Simulation summary

r²SCAN run on InGaZnO4 quenched into the amorphous state at 3 K ps⁻¹, Zn atom (bonded to 4 O; 3.51 Å from the defect) at an O vacancy holding one H (charge +1; as H on metal; the missing O was bonded to 1 Ga and 3 Zn; nearest metals Ga at 1.8 Å, Zn at 1.9 Å, Zn at 2.9 Å, Zn at 3.1 Å and Ga at 3.3 Å) (remark: such values missed their lab check; a learned potential made the glass; includes a lasting rearrangement of the glass; the sign means little, as η is near 1) finished: QCC C_Q for Zn-67 = 16.5 MHz, quadrupolar asymmetry = 0.90